DFT results

Zn at the (21-31) twin boundary in hcp Ru, substituting on the most open Ru site, one solute atom per 0.93 nm² / r2SCAN (remark: this method missed its lab check) / solute segregation energy, referenced to a substitutional site in bulk Ru (negative values favour segregation) -0.53 eV